[HSE06] an O vacancy near the interface of amorphous La2O3 on amorphous SiO2, 6.0 Å into the amorphous SiO2 from interface 1, at a site bonded to 2 Si (remark: one site in one model; a metastable level; this method missed its lab check): ε_vert(-2→-1) − E_VBM(a-La2O3) = 2.94 eV, relaxation energy after the vertical transition from charge -2 to -1 = 1.37 eV, ΔQ between the relaxed geometries of charge states -1 and -2 = 3.2 amu^½ Å